r2SCAN+SOC run on Hf1 N4 Nb2 Ru1 (P3m1) finished: near-Fermi-level density of states (DOS, window half-width ≈ 0.2 eV) = 0.273 states/eV per atom
AM05 run on ordered Ba₀.₅Sr₀.₅ZnGe (P3̄m1) finished: near-Fermi-level density of states (DOS, window half-width ≈ 0.2 eV) = 0.243 states/eV per atom
HSE06 run on Au1 La2 Rh1 (R3m) finished: near-Fermi-level density of states (DOS, window half-width ≈ 0.2 eV) = 0.449 states/eV per atom, mean Fermi speed = 3.881 10⁵ m/s
OFR2 run on Al1 Ca1 La2 (P4/mmm) finished: near-Fermi-level density of states (DOS, window half-width ≈ 0.2 eV) = 1.421 states/eV per atom, mean Fermi speed = 2.251 10⁵ m/s
BEEF-vdW run on Ag1 Au1 Ni2 (Fm3̄m), using the Ni₂AuSn cell parameters finished: near-Fermi-level density of states (DOS, window half-width ≈ 0.2 eV) = 1.572 states/eV per atom, mean Fermi speed = 1.688 10⁵ m/s, spin polarization P close to the Fermi level = -64.10 %, largest on-site spin moment = 0.264 μ_B
PBEsol+SOC run on Hf2PdAg (Fm-3m) finished: near-Fermi-level density of states (DOS, window half-width ≈ 0.2 eV) = 1.090 states/eV per atom
AM05 run on Mo2 Ru1 Ti1 (I4/mmm) finished: near-Fermi-level density of states (DOS, window half-width ≈ 0.2 eV) = 0.510 states/eV per atom
r2SCAN run on Ru1 W3 (Fm3̄m) finished: near-Fermi-level density of states (DOS, window half-width ≈ 0.2 eV) = 1.007 states/eV per atom, mean Fermi speed = 4.253 10⁵ m/s
r2SCAN+SOC run on As2 Ga1 In2 N1 (P3m1) finished: near-Fermi-level density of states (DOS, window half-width ≈ 0.2 eV) = 0.078 states/eV per atom
LDA run on Hf1 Se2 Te2 V1 (P3̄m1) finished: near-Fermi-level density of states (DOS, window half-width ≈ 0.2 eV) = 0.591 states/eV per atom, spin polarization P close to the Fermi level = 45.00 %, largest on-site spin moment = 1.202 μ_B
PBEsol run on Cu1 Hf1 (P4/nmm), using the HfPd cell parameters finished: near-Fermi-level density of states (DOS, window half-width ≈ 0.2 eV) = 0.558 states/eV per atom, mean Fermi speed = 4.485 10⁵ m/s
WC run on ordered In₀.₅Al₀.₅ (C2/m) finished: near-Fermi-level density of states (DOS, window half-width ≈ 0.2 eV) = 0.426 states/eV per atom, mean Fermi speed = 13.87 10⁵ m/s, Drude plasma energy ħω_p averaged over directions = 11.50 eV, orientationally averaged ρλ figure of merit = 5.966 10⁻¹⁶ Ω m²
LAK run on HfNb2Mo (P4/mmm), +1.5% shear strain between [001] and [100] finished: near-Fermi-level density of states (DOS, window half-width ≈ 0.2 eV) = 1.135 states/eV per atom, mean Fermi speed = 4.298 10⁵ m/s
r2SCAN+SOC run on TiAuZnGa (Pmmm) finished: near-Fermi-level density of states (DOS, window half-width ≈ 0.2 eV) = 0.512 states/eV per atom, mean Fermi speed = 4.655 10⁵ m/s
LDA (VWN) run on B20 NiSi (P213), -3% biaxial strain in the (001) plane finished: near-Fermi-level density of states (DOS, window half-width ≈ 0.2 eV) = 0.283 states/eV per atom
r2SCAN+D4 run on Ba2 In1 Zn1 (Fm3̄m) finished: near-Fermi-level density of states (DOS, window half-width ≈ 0.2 eV) = 0.779 states/eV per atom, mean Fermi speed = 4.694 10⁵ m/s
r2SCAN+SOC run on Hf1 N1 Nb2 (P4/nmm), biaxially strained by +3% in the (001) plane, cell otherwise fixed (remark: doubtful: the average over energy may be far from the value at the Fermi level itself, and can even change the other way) finished: near-Fermi-level density of states (DOS, window half-width ≈ 0.2 eV) = 0.685 states/eV per atom
OFR2 run on Rh1 Ru3 (P6₃/mmc) finished: near-Fermi-level density of states (DOS, window half-width ≈ 0.2 eV) = 0.884 states/eV per atom
OFR2 run on RuSi (Pnma), on the lattice of PtSi finished: near-Fermi-level density of states (DOS, window half-width ≈ 0.2 eV) = 0.914 states/eV per atom
AM05 run on Ca1 Sb2 Ti1 (R3m) finished: near-Fermi-level density of states (DOS, window half-width ≈ 0.2 eV) = 0.441 states/eV per atom, mean Fermi speed = 3.871 10⁵ m/s
LDA run on TiRhPtIn (I-4m2) finished: near-Fermi-level density of states (DOS, window half-width ≈ 0.2 eV) = 0.518 states/eV per atom, mean Fermi speed = 2.397 10⁵ m/s
HSE06 run on Ga2 Sr1 Y1 Zn2 (P3̄m1) finished: near-Fermi-level density of states (DOS, window half-width ≈ 0.2 eV) = 0.326 states/eV per atom
PBEsol run on C1 V2 Zr1 (Cmcm) finished: near-Fermi-level density of states (DOS, window half-width ≈ 0.2 eV) = 0.740 states/eV per atom, G_Hill = 114.0 GPa, isotropic Young's modulus in the Voigt–Reuss–Hill (VRH) scheme = 288.9 GPa, ν_H = 0.267, longitudinal acoustic velocity (polycrystalline average) = 7.254 km/s, transverse acoustic velocity v_T in polycrystalline form = 4.090 km/s
PBEsol run on Mo1 Si2 Ti1 (Immm) finished: near-Fermi-level density of states (DOS, window half-width ≈ 0.2 eV) = 0.590 states/eV per atom, mean Fermi speed = 5.004 10⁵ m/s, G_Hill = 77.93 GPa, isotropic Young's modulus in the Voigt–Reuss–Hill (VRH) scheme = 203.9 GPa, Drude plasma energy ħω_p averaged over directions = 5.602 eV, orientationally averaged ρλ figure of merit = 8.856 10⁻¹⁶ Ω m²